At the r2SCAN0 level, Ge_P in InNa3O8P2 in C2/m, #12 (1 in 8) shows a computed highest occupied to lowest unoccupied eigenvalue gap of 3.679 eV, a total spin moment ms of the cell of 1 μB and a largest local magnetic moment (spin contribution) of 0.795 μB.

According to HSE12, a substitutional boron impurity at the zinc site (site 1 of 2) in β-ZnP2 (site fraction 1/8) has a computed highest occupied to lowest unoccupied eigenvalue gap of 0.000 eV.

At the MS0 level, CdHg4Se3Te2 in Cm, #8 shows a computed highest occupied to lowest unoccupied eigenvalue gap of 0.000 eV.

According to PBEsol, zinc-site boron in CsZn4P2As in P4/mmm (site fraction 1/16) has a computed highest occupied to lowest unoccupied eigenvalue gap of 0.000 eV.

At the SCAN level, the iron platinum antimonide FePtSb6 in C2/m, #12 shows a computed highest occupied to lowest unoccupied eigenvalue gap of 0.151 eV.

According to OFR2, Vac_Ga^0 (site 4 of 4) in AlAsGa2Sb2 in Pm, #6 (24-atom cell) has a computed highest occupied to lowest unoccupied eigenvalue gap of 0.000 eV.

At the DD-r2SCANH level, F_O (site 5 of 5) in CuH2O5Se in P-1, #2 (1 in 20) shows a computed highest occupied to lowest unoccupied eigenvalue gap of 3.202 eV, a total spin moment ms of the cell of 3 μB and a largest local magnetic moment (spin contribution) of 0.827 μB.

According to HSEsol, a neutral Si vacancy (site 2 of 7) in SnGe2Si7 in P1 (30-atom cell) (remark: doubtful: a hybrid seldom loses a moment, so this one has probably kept a false state from its start) has a computed highest occupied to lowest unoccupied eigenvalue gap of 0.000 eV, a total spin moment ms of the cell of 0.000 μB and a largest local magnetic moment (spin contribution) of 0.014 μB.

At the HSE06 level, Te_Sb (site 1 of 3) in In8P5Sb3 in P1, #1 (1 in 6) shows a computed highest occupied to lowest unoccupied eigenvalue gap of 0.000 eV.

At the HSE06 level, Cl_O in francium nickel oxide Fr2NiO2 in I4/mmm, #139 (1 in 10) shows a computed highest occupied to lowest unoccupied eigenvalue gap of 2.544 eV, a total spin moment ms of the cell of 9 μB and a largest local magnetic moment (spin contribution) of 1.410 μB.

At the PBEsol level, Mg_In (site 4 of 5) in GaIn5P2Sb4 in Pmm2, #25 (1 in 10) shows a computed highest occupied to lowest unoccupied eigenvalue gap of 0.000 eV.

According to HSE06, Sb_Te (7-fold site) in potassium sodium platinum telluride KNaPtTe2 in Cmc2_1, #36 (1 in 12) has a computed highest occupied to lowest unoccupied eigenvalue gap of 0.749 eV, a total spin moment ms of the cell of 1 μB and a largest local magnetic moment (spin contribution) of 0.271 μB.